Simulation summary

corundum-type diindium trioxide, (0001) surface plane, film 9.7 angstroms in thickness
functional: MS2
remark: doubtful: it includes the strain energy of another functional's geometry
surface energy γ: 1.26 J m⁻²

orthorhombic perovskite calcium titanium trioxide, (001) surface plane, film 10.7 angstroms in thickness
functional: PET-MAD-S 1.6 (machine-learned potential)
surface energy γ: 1.17 J m⁻²

MnP-type nickel monosilicide, (100) surface plane, film 7.7 angstroms in thickness
functional: MACE-MPA-0 (machine-learned potential)
surface energy γ: 2.03 J m⁻²

Co4Fe in I4/mmm, #139, (110) surface plane, film 5.3 angstroms in thickness
functional: EAM (force field)
surface energy γ: 2.00 J m⁻²

Co in Fm-3m, (111) surface, 22.0 Å film
functional: DFT-PBEsol
surface energy γ: 2.51 J m⁻²
experimental value: Co (Fm-3m): mean surface energy 1.95 J/m² (solid-vapour, near melting point)

LuNi2B2C in I4/mmm, (100) surface, 3.5 Å film
functional: DFT-PBE
surface energy γ: 2.14 J m⁻²

VTi2N3 in I4/mmm, #139, (110) surface plane, film 8.3 angstroms in thickness
functional: DFT-PBEsol
surface energy γ: 1.39 J m⁻²

Pb2SeTe in R-3m, (11-20) surface, 6.7 Å film
functional: revTPSS
remark: doubtful: it includes the strain energy of another functional's geometry
surface energy γ: 0.51 J m⁻²

hafnium titanate in C2/m, #12, (001) surface plane, film 6.5 angstroms in thickness
functional: DFT (r2SCAN)
surface energy γ: 0.68 J m⁻²

Si2GeN4 in P21/m, (010) surface, 7.4 Å film
functional: DFT (LDA)
surface energy γ: 2.85 J m⁻²

K4HfCS6 in Imm2, (010) surface, 17.0 Å film
functional: SevenNet-l3i5 (machine-learned potential)
surface energy γ: 0.21 J m⁻²

hexagonal chromium disilicide, (0001) surface plane, film 10.6 angstroms in thickness
functional: DFT-PBE
remark: doubtful
surface energy γ: 1.90 J m⁻²

austenite (elemental iron), (001) surface plane, film 7.0 angstroms in thickness
functional: DFT-PBE
remark: not the ground state; doubtful
surface energy γ: 2.36 J m⁻²
experimental value: Fe (γ, Fm-3m): mean surface energy 2.1 J/m² (polycrystal)

In4Au in Ccce, #68, (110) surface plane, film 11.1 angstroms in thickness
functional: DFT-PBEsol
surface energy γ: 0.61 J m⁻²

Al3Cu in Pm-3m, #221, (111) surface plane, film 11.2 angstroms in thickness
functional: PET-OMAD-S (machine-learned potential)
surface energy γ: 0.89 J m⁻²

NiRu in C2/m, #12, (100) surface plane, film 8.3 angstroms in thickness
functional: DFT-PBEsol
remark: doubtful: it includes the strain energy of another functional's geometry
surface energy γ: 2.66 J m⁻²

TaWMo in Amm2, (010) surface, 9.0 Å film
functional: DFT-PBEsol
surface energy γ: 3.20 J m⁻²

CsCl-type AlPd, (110) surface plane, film 12.9 angstroms in thickness
functional: DFT (r2SCAN)
remark: doubtful: it includes the strain energy of another functional's geometry
surface energy γ: 1.29 J m⁻²

TiAl2 in Cmmm, (010) surface, 18.1 Å film
functional: DFT (LDA)
surface energy γ: 1.92 J m⁻²

Al3Ag in C2/m, #12, (010) surface plane, film 5.9 angstroms in thickness
functional: PBE+D3(BJ)
surface energy γ: 1.32 J m⁻²

α-quartz silicon(IV) oxide, (0001) surface plane, film 9.2 angstroms in thickness
functional: PBE+D3(BJ)
remark: doubtful: it includes the strain energy of another functional's geometry
surface energy γ: 2.24 J m⁻²
experimental value: SiO2 (quartz, P3121): mean surface energy 0.78 J/m² (powder)

Si3C2Ge in Imm2, #44, (100) surface plane, film 4.7 angstroms in thickness
functional: DFT-PBE
remark: doubtful: it includes the strain energy of another functional's geometry
surface energy γ: 1.64 J m⁻²

In2Sc3N5 in Immm, #71, (010) surface plane, film 6.8 angstroms in thickness
functional: DFT-PBEsol
surface energy γ: 1.10 J m⁻²

GaMoAs in I4mm, #107, (100) surface plane, film 4.9 angstroms in thickness
functional: DFT (r2SCAN)
remark: doubtful: it includes the strain energy of another functional's geometry
surface energy γ: 1.59 J m⁻²

TaAl in Cmmm, (010) surface, 14.8 Å film
functional: DFT (LDA)
remark: doubtful: it includes the strain energy of another functional's geometry
surface energy γ: 2.30 J m⁻²

elemental magnesium in R-3m, #166, (10-11) surface plane, film 11.0 angstroms in thickness
functional: DFT (LDA)
surface energy γ: 0.78 J m⁻²
experimental value: Mg (P63/mmc): mean surface energy 0.79 J/m²

MgZnO2 in Cm, (010) surface, 4.9 Å film
functional: DFT (LDA)
remark: doubtful: it includes the strain energy of another functional's geometry
surface energy γ: 1.48 J m⁻²

AlGaSb2 in P3m1, #156, (11-20) surface plane, film 8.7 angstroms in thickness
functional: PBE+D3(BJ)
remark: doubtful: it includes the strain energy of another functional's geometry
surface energy γ: 0.65 J m⁻²

MoW2 in I4/mmm, #139, (001) surface plane, film 14.2 angstroms in thickness
functional: MACE-MPA-0 (machine-learned potential)
surface energy γ: 3.99 J m⁻²

InBAsBi in R3m, (11-20) surface, 4.1 Å film
functional: PET-OMat-S (machine-learned potential)
surface energy γ: 0.33 J m⁻²

AlInGaPSb2 in C2221, (110) surface, 17.2 Å film
functional: DFT-PBEsol
surface energy γ: 0.62 J m⁻²

CuZn in R-3m, (11-20) surface, 3.9 Å film
functional: DFT (r2SCAN)
surface energy γ: 1.47 J m⁻²